Calculated properties

Al2PBr, 2D slab by HSE06@PBE → computed smallest direct gap 2.319 eV
SnGeSb4S8 in C2/m by r²SCAN → computed smallest direct gap 0.549 eV
zinc-blende CdTe by HSE06 → computed smallest direct gap 1.552 eV; vs measured: band gap 1.5 eV (bulk)
SnSiO4 in P2_1, (010)-plane biaxial strain: -0.5% by HSE06@PBE → computed smallest direct gap 4.385 eV